Calculated properties

According to r²SCAN with HSE06 band edges, a ZrC/GaAs (001) Schottky junction (remark: this method failed a lab check: a barrier's change between two contacts on one III–V crystal; this method failed a lab check: a barrier's change between two nitrides or other such compounds on Si or Ge) has an electron barrier of 0.12 eV and a hole barrier of 1.10 eV. At the r²SCAN+rVV10 with HSE06 band edges level, a film of NbRh3 (100) (Pm-3m) on RuS2 (100) (Pa-3) (remark: this method failed a lab check: a barrier's change between two metals on one substrate) shows an electron barrier of 0.16 eV and a hole barrier of 1.59 eV.